{"formula": "a regular Si-O bond near the interface of SiO2 on Si(001)", "case": "0.5 Å into the Si from interface 1, total charge 0, reaction: Si-O + H2O → Si-OH + H-O", "xc": "r2SCAN+rVV10 + transition-state theory with a kT/h prefactor", "remark": "one path at one site in one model; not checked against measurements", "log10 of the zero-point-corrected forward rate per second (at 125 °C)": -5.0, "log10 of the zero-point-corrected forward rate per second (at 400 °C)": 2.5, "log10 of the zero-point-corrected reverse rate per second (at 125 °C)": 4.2, "log10 of the zero-point-corrected reverse rate per second (at 400 °C)": 8.0}
{"formula": "a C dangling bond (backed by three Si) near the interface of SiO2 on the polar faces of 4H-SiC", "case": "0.8 Å into the 4H-SiC from interface 2, the C face, (000-1), of 4H-SiC against SiO2, total charge 0, reaction: C-H + HF → C-F + H2", "xc": "r2SCAN + transition-state theory with a kT/h prefactor", "remark": "one path at one site in one model; an end point may not be fully relaxed; not checked against measurements", "log10 of the zero-point-corrected forward rate per second (at 125 °C)": -48.3, "log10 of the zero-point-corrected forward rate per second (at 400 °C)": -23.0, "log10 of the zero-point-corrected reverse rate per second (at 125 °C)": -24.1, "log10 of the zero-point-corrected reverse rate per second (at 400 °C)": -8.7}